{"formula": "regular Si-Si bond with added 2 H near the interface of SiO2 on relaxed Si0.5Ge0.5(001)", "case": "0.7 Å from interface 2 on the Si0.5Ge0.5 side", "xc": "r²SCAN", "remark": "one site in one model; not checked against measurements", "binding energy (positive if bound) relative to 2 separate atoms of interstitial H 8.6 Å into the Si0.5Ge0.5 (Fermi level at the VBM of Si0.5Ge0.5) [eV]": 2.62, "binding energy (positive if bound) relative to 2 separate atoms of interstitial H 8.6 Å into the Si0.5Ge0.5 (Fermi level at mid-gap of Si0.5Ge0.5) [eV]": 2.74, "binding energy (positive if bound) relative to 2 separate atoms of interstitial H 8.6 Å into the Si0.5Ge0.5 (Fermi level at the CBM of Si0.5Ge0.5) [eV]": 2.14}